Within r2SCAN, Hf4CuAl4C7 (R-3m) is found to have a density of 8.30 g/cm³, a cohesive energy of 6.66 eV/atom and a states at Fermi level of 0.09 per eV per atom.